Simulation summary

We ran r2SCAN+rVV10 on the polar Pca2₁ phase of Hf<sub>0.5</sub>Zr<sub>0.5</sub>O<sub>2</sub> with 6.25 cat.% Er and compensating vacancies on 1.56% of O sites (in-plane cell vectors of the polar phase's (001) plane scaled by -2% biaxial strain, own orientation of lowest energy, one special quasi-random Hf<sub>15</sub>Zr<sub>15</sub>Er<sub>2</sub>O<sub>63</sub> cell) (remark: not checked against measurements; 4f levels left out) and found that its computed E<sub>g</sub> (counting any defect levels) is 3.81 eV.